{"compound": "Al3Li", "space_group": "No. 221", "system": "aluminum monovacancy (VAl)", "method": "DFT (r2SCAN)", "remark": "this method missed its lab check on diffusion in compounds; its lowest form is Li vacancy plus Li on Al's site", "barrier height for migration [eV]": 0.75, "activation energy for diffusion (formation + migration), stoichiometric crystal at 300 °C [eV]": 1.66, "E_TS with the unreconstructed defect as the energy zero [eV]": 0.73}